DFT results

[HSE] (1 1 0) PdAu8 surface [I4/mmm, no. 139], 6.1 Å thick film: work function Φ = 4.96 eV
[GGA-PBEsol] (1 1 0) HgGeSb2 surface [I-42d, no. 122], 9.0 Å thick film: work function Φ = 4.44 eV
[GGA-PBEsol] HfRhCoGa [F-43m], (110) surface, 4.3 Å film (remark: doubtful): work function Φ = 4.21 eV
[DFT-LDA] Ni4GeSi [Pmn21], (100) surface, 3.7 Å film: work function Φ = 4.86 eV
[GGA-PBEsol] YIrSi3 [I4mm], (100) surface, 6.2 Å film: work function Φ = 4.27 eV
[HSE03] (11-20) PtPd2Ge4 surface [R-3m, no. 166], 9.8 Å thick film: work function Φ = 4.71 eV
[GGA-PBEsol] (1 0 0) CuSn2 surface [Pnma, no. 62], 10.7 Å thick film: work function Φ = 4.35 eV
[BEEF-vdW] Pd2AgGa, (110) film, about 8 Å thick, with Cd for the outermost Ag: work function Φ = 4.58 eV
[r2SCAN-L] (1 1 0) Ni3ZnAl2 surface [P4/mmm, no. 123], 8.1 Å thick film: work function Φ = 4.74 eV
[GGA-PBEsol] (0 1 0) Y2PdGe surface [Amm2, no. 38], 7.7 Å thick film: work function Φ = 3.39 eV
[r2SCAN+SOC] (0 1 0) Ca4AuSnN2 surface [Amm2, no. 38], 8.7 Å thick film: work function Φ = 3.03 eV
[optPBE-vdW] (10-11) Ag3CuIn3 surface [P6_3/mmc, no. 194], 7.6 Å thick film: work function Φ = 4.24 eV
[r2SCAN+rVV10] (1 1 0) ZrW2MoN2 surface [P4mm, no. 99], 6.4 Å thick film: work function Φ = 3.96 eV
[r²SCAN] (10-11) PtAg surface [R-3m, no. 166], 9.6 Å thick film: work function Φ = 4.71 eV
[vdW-DF-cx] (1 0 0) Ca2MgPd2 surface [Immm, no. 71], 6.5 Å thick film: work function Φ = 2.82 eV
[N12] Ag3Cu, film, in (110) orientation,, ~8 Å thick ({100} of the parent cubic lattice) (remark: doubtful): work function Φ = 3.84 eV
[GGA-PBEsol] CoTeI, neutral Te_{I} defect in a sheet, supercell of 36 atoms: work function Φ = 5.01 eV
[GGA-PBEsol] (0 1 0) CaAg2ZnF8 surface [C2/m, no. 12], 10.3 Å thick film: work function Φ = 7.08 eV
[r²SCAN] Y6GaAs2, film, in (10-10) orientation,, slab thickness of about 14 Å, indexed in the ordered cell, Y atoms nearest the surface replaced with Sc: work function Φ = 2.96 eV
[HSE12s] (11-20) Ti4InSnC2 surface [P-6m2, no. 187], 4.7 Å thick film: work function Φ = 3.67 eV
[r²SCAN] (11-20) WTiSiC3 surface [P3m1, no. 156], 7.9 Å thick film: work function Φ = 4.09 eV
[GGA-PBEsol] (1 1 0) Ta2VFe surface [Fm-3m, no. 225], 8.7 Å thick film: work function Φ = 4.69 eV
[v2-sregTM] (0 0 1) CrNi4 surface [I4/m, no. 87], 3.4 Å thick film: work function Φ = 4.68 eV
[DFT-LDA] (11-20) YSc2N surface [R-3m, no. 166], 4.9 Å thick film: work function Φ = 2.43 eV
[HSE] (0 0 1) Sr2AlO4 surface [I4/mmm, no. 139], 6.2 Å thick film: work function Φ = 4.62 eV
[HSE] (1 1 0) Mg13Mn surface [C2/m, no. 12], 14.2 Å thick film (remark: not the ground state): work function Φ = 3.72 eV
[GGA-PBEsol] (1 1 0) Sc3RhGa2 surface [P4/mmm, no. 123], 9.3 Å thick film: work function Φ = 3.90 eV
[PBEsol+D3(BJ)] Mg3Ga2Al, film, in (010) orientation,, ~7 Å slab cut parallel to {001} of the tetragonal parent structure, with Ag occupying the outermost Mg sites: work function Φ = 4.39 eV
[GGA-PBEsol] (0 1 0) Sc5Bi surface [Cmmm, no. 65], 7.0 Å thick film: work function Φ = 3.55 eV
[GGA-PBEsol] (10-10) Sc2ZnAl3 surface [P6_3/mmc, no. 194], 9.2 Å thick film: work function Φ = 3.71 eV
[GGA-PBEsol] (1 0 1) V5Pt4Ni surface [P4/mmm, no. 123], 7.9 Å thick film: work function Φ = 4.62 eV
[HISS+SOC] (1 1 0) MgRhPdZn surface [F-43m, no. 216], 8.6 Å thick film: work function Φ = 4.34 eV